crystal & symmetry & system & functional & remark & result \\
\hline
gaseous MnO3 & - & name: manganese trioxide & binary-encounter-Bethe (BEB) theory on G0W0 levels//ωB97X-D3(BJ) & not checked against measurements & total EI cross section (200 eV) 6.83 Å²; total EI cross section (500 eV) 4.48 Å²; total EI cross section (1000 eV) 2.85 Å² \\
Mg replacing Ga near the interface of Si$_{3}$N$_{4}$ on the polar GaN surfaces & - & 0.9 Å into the GaN from interface 1, the Ga face, (0001), of GaN against Si3N4 & HISS & one site in one model; shallow levels aren't counted & energetically favoured charge state with E$_{F}$ at the top of the GaN valence band 0.00 e; equilibrium charge state with E$_{F}$ at the conduction band edge of GaN -1 e \\
clean Cu$_{2}$O(111) & - & C atom (bonded to 3 H and N; one of 6 alike) of intact adsorbed HfCp(NMe2)3, coverage 0.81 per nm² & HSE06 ΔSCF on r2SCAN+rVV10 geometries & its lab check passed, but had no case like this; another termination may be more stable; the surface is metastable, as it has a lower form; partly dissociated, with a bond stretched by over 18% & C 1s core ionization energy (relative to the vacuum level of the surface with no adsorbate, calibrated using one experimental peak) 290.27 eV \\
clean m-ZrO$_{2}$($\bar{1}$11) & - & O atom (bonded to O, and to 2 Zr of the surface) of intact adsorbed O3, coverage 0.75 per nm² & r2SCAN ΔSCF on r2SCAN+rVV10 geometries & not checked against measurements & initial-state term of ΔE$_{B}$(O 1s) relative to O bonded to O in gaseous O$_{3}$ -1.88 eV \\
an O vacancy in amorphous In-Ga-Zn oxide (In:Ga:Zn = 2:3:1) & - & 174-atom sample no. 8 & HSE06 (relaxed in HSE06) + transition-state theory with r2SCAN prefactors & a learned potential made the glass; not checked against measurements; corrected for the glass's own relaxation & base-10 logarithm of the defect diffusivity in cm²/s at 100 °C in the +2 charge state -16.3; base-10 logarithm of the defect diffusivity in cm²/s at 200 °C in the +2 charge state -13.3; base-10 logarithm of the defect diffusivity in cm²/s at 300 °C in the +2 charge state -11.3; base-10 logarithm of the defect diffusivity in cm²/s at 400 °C in the +2 charge state -10.0 \\
clean α-Al$_{2}$O$_{3}$(0001) surface & - & reaction Al* + 3 HCl(g) + N2H4(g) → Al vacancy holding 3 H + AlCl3(N2H4)(g) at a top Al atom (originally bonded to 3 O), 1.37 nm² cell & rev-vdW-DF2//r2SCAN+rVV10 & not checked against measurements & energy change of the overall reaction per etched atom -2.85 eV \\
In-Ga-Zn oxide (amorphous, 3:1:1 metal atomic ratio) & - & O atom (neighbours Ga at 2.04 Å (which has 5 O), In at 2.14 Å (5 O), Zn at 2.18 Å (4 O), In at 2.29 Å (6 O); 2.96 Å from the defect) at an O vacancy (charge +2; the missing O was bonded to 4 In; nearest metals In at 2.2 Å, In at 2.6 Å, In at 2.7 Å, In at 3.1 Å and In at 3.6 Å), 1 eV broadening, energy scale calibrated to ZnO's measured peak & r2SCAN with a full core hole & not checked against measurements; a learned potential made the glass & σ$_{peak}$ (O K-edge absorption, 1st of 3 peaks) 1.25 Mb; O K-edge XAS intensity at the top of peak 2 of 3 (as a cross section) 0.73 Mb; peak absorption cross section σ$_{peak}$ at the oxygen K edge (3rd peak out of 3) 0.34 Mb \\
a single In adatom at an A step (with a square microfacet) of Re(0001) & - & - & transition-state theory on r2SCAN+rVV10 & this method missed its lab check on barriers; only a scale, as the barrier is under 3 kT & terrace hopping rate per path at 25 °C 5.6e+10 s⁻¹; terrace hopping rate per path at 100 °C 1e+11 s⁻¹; terrace hopping rate per path at 250 °C 2e+11 s⁻¹; terrace hopping rate per path at 400 °C 3e+11 s⁻¹ \\
initially bare diamond(100), with symmetric dimers (2×1), then modified (added F: 4.0 per nm²) & - & recoil ejection of F from the surface, kick along the outward normal to the F atom, which has 1 F-C bond to the surface and is outermost, 1.01 nm² cell at 0 K & DFT (r2SCAN) & Bader's method divides the host's own bonds unreliably & mean partial charge from Bader analysis on the carbon attached to it before momentum transfer 0.59 e \\
non-crystalline In-Zn oxide of metal composition In:Zn = 1:5 & - & Zn atom (bonded to 4 O; 3.82 Å from the defect) at an O vacancy (charge 0; the missing O was bonded to 4 Zn; nearest metals Zn at 1.7 Å, Zn at 1.8 Å, Zn at 1.9 Å, Zn at 2.1 Å and Zn at 3.2 Å) & LAK on r2SCAN geometries & such values missed their lab check; a learned potential made the glass; it may ionize in a larger cell & ⁶⁷Zn quadrupolar coupling constant C_Q 25.8 MHz \\
exchange reaction Si(OCH$_{3}$)$_{4}$(g) + GeH$_{4}$(g) → SiH(OCH$_{3}$)$_{3}$(g) + GeH$_{3}$OCH$_{3}$(g) & - & - & ωB97X-D3(BJ) & - & first reactant's reacting Si–O bond length 1.63 Å; Mayer bond order in reactant 1 of the Si–O bond involved in the reaction 1.21; net charge on the Si atom in reactant 1 by Hirshfeld partitioning 0.55 e; reacting Ge-H bond distance in reactant 2 1.53 Å; BO_Mayer(Ge–H) of the reacting bond in reactant 2 0.96; q(Ge) (Hirshfeld, second reactant) 0.24 e \\
ordered In$_{0.125}$Al$_{0.875}$N & Cm, #8 & K on the Al site ($\mathrm{K_{Al}}$), an ordered alloy, on the 2a site with 4 N neighbours at a mean 1.91 Å & DD-RSH-CAM & a lower state may be missing; a further charge may be stable & highest stable charge state 1 e; q$_{min}$ (lowest stable charge state) -2 e \\